First-principles data

Q: What does r2SCAN give for FeRhAl2 (#139)?
A: The g(E_F) is 0.23 per eV per atom.

Task: estimate the r2SCAN result for ordered Hf0.5Ti0.5C (#166).
Answer: g(E_F) 0.12 per eV per atom

Q: What does r2SCAN+rVV10 give for Hf4PTe5 (#12)?
A: The g(E_F) is 0.27 per eV per atom.

Q: What does r2SCAN give for LaRhGa2 (#11)?
A: The g(E_F) is 0.51 per eV per atom.

Task: estimate the r2SCAN result for ZrV2Pd9 (#166).
Answer: g(E_F) 0.56 per eV per atom

Q: What does r2SCAN give for Pd5Bi2Se2 (#12)?
A: The g(E_F) is 0.39 per eV per atom.

Q: What does r2SCAN give for AgAu5 (Cm)?
A: The g(E_F) is 0.28 per eV per atom.

Q: What does r2SCAN give for Sc5HfZn6 (Cmmm)?
A: The g(E_F) is 0.69 per eV per atom.